{"formula": "Na4Al2Sc2Te5Se3", "sg": "Cm", "xc": "HSE06 hybrid DFT", "hole mass (harmonic mean over directions) [m_e]": 0.373, "energy of mixing from Na2AlScTe4 and Na2AlScSe4 in the P2/m structure [meV/atom]": 20.51}
{"formula": "HgZn2Te3", "sg": "P3m1", "xc": "r2SCAN meta-GGA", "hole mass (harmonic mean over directions) [m_e]": 0.155}
{"formula": "Hf2PtSe4Te2", "sg": "Cm", "xc": "SCAN", "hole mass (harmonic mean over directions) [m_e]": 0.249}
{"formula": "strontium hexafluorotitanate", "sg": "R-3m", "xc": "DFT-LDA", "hole mass (harmonic mean over directions) [m_e]": 2.857}
{"formula": "Cs2TiClBr5", "sg": "I4mm", "xc": "DFT (PBEsol)", "remark": "doubtful", "hole mass (harmonic mean over directions) [m_e]": 1.168}
{"formula": "SnGeS3", "sg": "P21/c", "case": "sheet, 1 layer", "xc": "r2SCAN meta-GGA", "hole mass (harmonic mean over directions) [m_e]": 1.634}
{"formula": "ordered Cd0.25Zn0.75Se0.25Te0.75", "sg": "Cm", "xc": "DFT (PBEsol)", "hole mass (harmonic mean over directions) [m_e]": 0.177}
{"formula": "Fr3Cu2AgSb2", "sg": "C2/m", "xc": "N12", "hole mass (harmonic mean over directions) [m_e]": 0.662, "shear modulus (Hill average) [GPa]": 6.16, "Young's modulus (Hill average) [GPa]": 16.30, "Poisson's ratio (Hill average)": 0.323, "longitudinal speed of sound in a polycrystal [km/s]": 1.900, "transverse speed of sound in a polycrystal [km/s]": 0.972}
{"formula": "B3PN2", "sg": "Cmcm", "xc": "GFN1-xTB (tight binding)", "hole mass (harmonic mean over directions) [m_e]": 0.405, "highest zone-centre vibration of the computed cell [cm⁻¹]": 1114}
{"formula": "BaSrNH", "sg": "Cm", "xc": "DFT (PBEsol)", "hole mass (harmonic mean over directions) [m_e]": 1.455, "shear modulus (Hill average) [GPa]": 23.12, "Young's modulus (Hill average) [GPa]": 57.67, "highest zone-centre vibration of the computed cell [cm⁻¹]": 751.9, "energy of mixing from Ba2NH and Sr2NH in the P-3m1 structure [meV/atom]": 3.194, "Poisson's ratio (Hill average)": 0.247}
{"formula": "CaB2F8", "sg": "C2/m", "xc": "HSE06 hybrid DFT", "remark": "doubtful", "hole mass (harmonic mean over directions) [m_e]": 6.923}
{"formula": "Li2CdSiTe2Se2", "sg": "C2", "xc": "rev-vdW-DF2", "hole mass (harmonic mean over directions) [m_e]": 1.312, "energy of mixing from Li2CdSiSe4 and Li2CdSiTe4 in the I-42m structure [meV/atom]": 3.113}